argutite (germanium dioxide), Tc dopant on a Ge site (Tc$_\text{Ge}$), charge -1, spin 1, about D2h symmetry, nucleus: O with 3 Ge at 1.87 to 1.92 Å, 3.94 Å from the atom with the most spin, mean of 8 alike / HSE06 hybrid DFT / ¹⁷O isotropic hyperfine coupling constant: -1.30 MHz / ¹⁷O dipolar hyperfine coupling T (A∥ = a$_{iso}$ + 2T): -0.26 MHz / nuclear quadrupole coupling constant of ¹⁷O: 7.97 MHz / η$_{Q}$: 0.05 / local spin population from Voronoi analysis: 0.002 electrons / PAW-sphere p spin population of the atom: 0.001 electrons
alpha-alumina, interstitial Ir atom (Ir$_\text{i}$), charge -2, spin 1/2, about C1 symmetry, nucleus: O with 3 Al at 1.81 to 1.92 Å and 1 Ir at 2.31 Å, part of the defect, 2.31 Å from the atom with the most spin / r²SCAN on HSE06 geometries (remark: a lower, rearranged state exists; in a test radical the isotropic part was over 25% off the all-electron value) / ¹⁷O isotropic hyperfine coupling constant: -112 MHz / ¹⁷O dipolar hyperfine coupling T (A∥ = a$_{iso}$ + 2T): -27.7 MHz
ferroelectric orthorhombic hafnium oxide, Ta dopant on a Hf site (Ta$_\text{Hf}$), charge 0, spin 1/2, about C1 symmetry, nucleus: O with 3 Hf at 2.03 to 2.14 Å, 3.47 Å from the atom with the most spin / DD-PBE0 on HSE06 geometries (remark: the electron may be partly the host's own) / ¹⁷O isotropic hyperfine coupling constant: -6.28 MHz / ¹⁷O dipolar hyperfine coupling T (A∥ = a$_{iso}$ + 2T): -0.97 MHz / nuclear quadrupole coupling constant of ¹⁷O: 1.78 MHz / local spin population from Voronoi analysis: 0.010 electrons
monoclinic zirconia, Mn dopant on a Zr site (Mn$_\text{Zr}$), charge +2, spin 1/2, about C1 symmetry, nucleus: O with 1 Mn at 1.84 Å and 2 Zr at 2.11 to 2.19 Å, 1.84 Å from the atom with the most spin / r²SCAN on HSE06 geometries (remark: the ground state is unsure; may be spin-contaminated; in a test radical the isotropic part was over 25% off the all-electron value) / ¹⁷O isotropic hyperfine coupling constant: -4.27 MHz / ¹⁷O dipolar hyperfine coupling T (A∥ = a$_{iso}$ + 2T): 12.5 MHz
ordered Hf$_{0.5}$Zr$_{0.5}$O$_{2}$ (space group #7), Ga-vacancy pair (Ga$_\text{Hf}$–V$_\text{O}$), polar orthorhombic phase, Hf and Zr in alternate (001) planes, charge -2, spin 1/2, on the O site with 2 Hf and 1 Zr at a mean 2.11 Å, about C1 symmetry, nucleus: O with 2 Zr at 2.10 to 2.15 Å and 1 Hf at 2.14 Å, 4.08 Å from the atom with the most spin / DD-PBE0 on HSE06 geometries / ¹⁷O isotropic hyperfine coupling constant: -13.2 MHz / ¹⁷O dipolar hyperfine coupling T (A∥ = a$_{iso}$ + 2T): -1.78 MHz / nuclear quadrupole coupling constant of ¹⁷O: -1.24 MHz / local spin population from Voronoi analysis: 0.014 electrons
A-type lanthanum oxide, Fe dopant on a La site (Fe$_\text{La}$), charge +2, spin 7/2, about Cs symmetry, nucleus: O with 5 La at 2.64 to 2.78 Å and 3 O at 2.66 to 3.02 Å, 3.28 Å from the atom with the most spin, mean of 2 alike / HSE06 hybrid DFT / ¹⁷O isotropic hyperfine coupling constant: -6.57 MHz / ¹⁷O dipolar hyperfine coupling T (A∥ = a$_{iso}$ + 2T): -17.3 MHz / nuclear quadrupole coupling constant of ¹⁷O: -14.5 MHz / η$_{Q}$: 0.02 / local spin population from Voronoi analysis: 0.822 electrons / N$_{s}$↑ − N$_{s}$↓ in the atom's PAW sphere: 0.012 electrons
hafnium silicate (HfSiO$_{4}$) (space group #141), P-P pair (P$_\text{Si}$–P$_\text{Si}$), charge -1, spin 1/2, about C1 symmetry, nucleus: O with 1 P at 1.74 Å and 2 Hf at 2.15 to 2.24 Å, 1.74 Å from the atom with the most spin / PBEsol on HSE06 geometries (remark: this charge is never the stable one) / ¹⁷O isotropic hyperfine coupling constant: -71.9 MHz / ¹⁷O dipolar hyperfine coupling T (A∥ = a$_{iso}$ + 2T): -9.01 MHz / nuclear quadrupole coupling constant of ¹⁷O: -5.38 MHz / local spin population from Voronoi analysis: 0.071 electrons
MgO (space group Fm-3m), B on Mg's site next to Li on Mg's site, charge -1, spin 1/2, about Cs symmetry, nucleus: O with 5 Mg at 1.96 to 2.05 Å, 2.8 Å from the atom with the most spin, mean of 2 alike / PBEsol on HSE06 geometries / ¹⁷O isotropic hyperfine coupling constant: -44.8 MHz / ¹⁷O dipolar hyperfine coupling T (A∥ = a$_{iso}$ + 2T): -3.54 MHz / nuclear quadrupole coupling constant of ¹⁷O: 1.32 MHz / local spin population from Voronoi analysis: 0.036 electrons
α-quartz silica, As-Hf pair (As$_\text{Si}$–Hf$_\text{Si}$), charge 0, spin 1/2, about C1 symmetry, nucleus: O with 1 Si at 1.63 Å and 1 As at 1.75 Å, 1.75 Å from the atom with the most spin / HSE06 hybrid DFT (remark: this charge is never the stable one) / ¹⁷O isotropic hyperfine coupling constant: -38.8 MHz / ¹⁷O dipolar hyperfine coupling T (A∥ = a$_{iso}$ + 2T): -9.75 MHz / nuclear quadrupole coupling constant of ¹⁷O: -7.41 MHz / η$_{Q}$: 0.36 / local spin population from Voronoi analysis: 0.054 electrons / N$_{s}$↑ − N$_{s}$↓ in the atom's PAW sphere: 0.005 electrons
beta-gallium oxide, Hg dopant on a Ga site (Hg$_\text{Ga}$), charge 0, spin 1/2, on the Ga site with 6 O at a mean 2.00 Å, about C1 symmetry, nucleus: O with 3 Ga at 1.87 to 2.10 Å and 1 Hg at 2.23 Å, 2.23 Å from the atom with the most spin / DD-PBE0 on HSE06 geometries / ¹⁷O isotropic hyperfine coupling constant: -41.2 MHz / ¹⁷O dipolar hyperfine coupling T (A∥ = a$_{iso}$ + 2T): -24.3 MHz / nuclear quadrupole coupling constant of ¹⁷O: -2.43 MHz / local spin population from Voronoi analysis: 0.141 electrons